{"formula": "LaAlO3 with an amorphous structure", "case": "reaction Al-O + CH3OH → Al-OCH3 + H-O of one molecule with one Al-O bond, at one 1.78 Å bond picked for a low transition state and for a low product, with the attacked Al bonded to 4 O, and the leaving O to 3 Al and 1 La at angles of 91°, 92° and 175° to the bond, with the molecule beside it, before it reacts", "xc": "r2SCAN+rVV10", "remark": "a learned potential made the glass", "QTAIM charge of the attacked Al center [e]": 2.49, "Bader charge on the leaving O atom [e]": -1.64, "net atomic charge of the molecule's O from Bader analysis [e]": -1.28, "QTAIM charge of the transferred H atom [e]": 0.65}